{"formula": "ZrTi3V8", "sg": "P3m1", "case": "Hf_V center (site 1 of 4), 1-in-24 replacement", "xc": "vdW-DF3-opt1", "electronic DOS in a window of about ±0.4 eV centered on the Fermi energy [states/eV per atom]": 1.726}
{"formula": "TaNi7As2", "sg": "I4/mmm", "xc": "GGA-PBEsol", "electronic DOS in a window of about ±0.4 eV centered on the Fermi energy [states/eV per atom]": 0.675}
{"formula": "CaIrO4", "sg": "P21/c", "xc": "HSE06", "electronic DOS in a window of about ±0.4 eV centered on the Fermi energy [states/eV per atom]": 0.137, "DOS spin polarization near E_F [%]": 92.97, "largest on-site spin moment [Bohr magnetons]": 0.428}
{"formula": "cementite-type Cr3C", "xc": "HSE06", "electronic DOS in a window of about ±0.4 eV centered on the Fermi energy [states/eV per atom]": 0.505}